Simulation summary

r²SCAN-L run on WTiCAs (space group P63mc) finished: enthalpy of formation = -0.52 eV atom⁻¹
DFT-LDA run on ZrBa2GeO6 (space group Fm-3m) (remark: doubtful: it includes the strain energy of another functional's geometry) finished: enthalpy of formation = -3.22 eV atom⁻¹